Calculated properties

[r²SCAN+rVV10] lone Cu adatom on an Mg-doped Cu(100) surface (1/4 of top-layer sites substituted) (remark: this method missed its lab check on metal adatoms; the adatom is metastable, as it's lower once it enters or rearranges the surface; the added element's arrangement is assumed): adsorption energy relative to the free atom (negative = bound) = -3.338 eV
[DFT (PBEsol)] a single W adatom on one layer of pseudomorphic Mo on Ru(0001) (remark: the same calculation in r2SCAN+rVV10 missed its lab check on metal adatoms; the added element's arrangement is assumed): adsorption energy relative to the free atom (negative = bound) = -7.413 eV
[DFT (PBEsol)] a single Pt adatom on W(110) (remark: the same calculation in r2SCAN+rVV10 missed its lab check on metal adatoms): adsorption energy relative to the free atom (negative = bound) = -7.154 eV
[DFT (PBEsol)] isolated Ru adatom on Mo(110) under 3% biaxial compressive strain (remark: the same calculation in r2SCAN+rVV10 missed its lab check on metal adatoms): adsorption energy relative to the free atom (negative = bound) = -7.175 eV
[r²SCAN+rVV10] single Ir adatom on a pseudomorphic Rh bilayer on Ir(111) (remark: this method missed its lab check on metal adatoms; the program warned about an electronic state; functionals disagree on its spin; the slab's magnetism may be an artefact; the added element's arrangement is assumed): adsorption energy relative to the free atom (negative = bound) = -5.440 eV
[r²SCAN+rVV10] single C adatom on 1L-MoS₂ (remark: not checked against measurements; the adatom is metastable, as it's lower once it enters or rearranges the surface): adsorption energy relative to the free atom (negative = bound) = -2.262 eV
[DFT (PBEsol)] lone Rh ad-atom on Ta(100) (remark: the same calculation in r2SCAN+rVV10 missed its lab check on metal adatoms): adsorption energy relative to the free atom (negative = bound) = -8.110 eV